Calculated properties

DFT (LDA) gives HgC4N2H4Br2 (C2/m) a theoretical maximum bandgap in the neighbourhood of the Fermi energy of 1.777 eV and a theoretical occupied-unoccupied gap of 1.777 eV.
DFT-PBEsol gives the Sr₂CoWO₆ (100) surface (I4/m, tetragonal) (8.3 Å slab) (remark: not the ground state) a γ_surf of 1.1 J m-2.
DFT-PBEsol gives a vanadium-for-tungsten substitution in D019 WIr₃ (substitution level 1/6) a lattice constant a of 5.475 Å, a unit cell dimension c of 4.372 Å, a ⟨dNN⟩ (dopant site, 12-fold coordination) of 2.709 Å and a volumetric strain based on volume per atom of -0.738 %.
DFT-PBEsol gives the Sr₂Sb₂Te (101) surface (I4/mmm, tetragonal) (12.5 Å slab) (remark: doubtful) a work function φ of 2.6 eV.
DD-RSH-CAM gives Li₂BaNb₂O₇ (I4/mmm, tetragonal) a theoretical maximum bandgap in the neighbourhood of the Fermi energy of 3.916 eV and a theoretical occupied-unoccupied gap of 3.916 eV.
DFT (r2SCAN) predicts that the Hf₂CSb (112̄0) surface (P6₃/mmc, hexagonal) (6.8 Å slab) has a γ_surf of 1.8 J m-2.
DFT-PBEsol gives Co₃Pt₅ (P4/mmm, tetragonal) a lattice constant a of 2.692 Å, a unit cell dimension c of 14.90 Å, a volumetric mass density of 17.72 g/cc, a nearest-neighbor distance averaged over all atoms of 2.598 Å and a shortest nearest-neighbor distance of 2.587 Å.
DFT (r2SCAN) gives the La₃GaSi (100) surface (P2₁/m, monoclinic) (13.7 Å slab) (remark: doubtful: it includes the strain energy of another functional's geometry) a γ_surf of 1.0 J m-2.
DFT (r2SCAN) gives an antimony-for-vanadium substitution (12-fold site) in V₅Se₄ (I4/m, tetragonal) (substitution level 1/15) a lattice constant a of 9.427 Å, a unit cell dimension c of 3.464 Å, a ⟨dNN⟩ (dopant site, 12-fold coordination) of 2.726 Å and a volumetric strain based on volume per atom of 7.315 %.
DFT (r2SCAN) gives a platinum-for-nickel substitution in WNi₄ (C2/m, monoclinic) (substitution level 1/24) a substitution energy E_sub of -0.3 eV.
DFT (r2SCAN) predicts that the (010) surface of NbCoAl (Pnma) (3.9 Å film) has a work function φ of 4.6 eV.
DFT (r2SCAN) predicts that the (11-20) surface of Ru4Rh3Ni (P-6m2) (6.7 Å film) has a nearest-neighbor distance averaged over all atoms of 2.530 Å, a film thickness (nucleus to nucleus) of 5.214 Å and a shortest nearest-neighbor distance of 2.365 Å.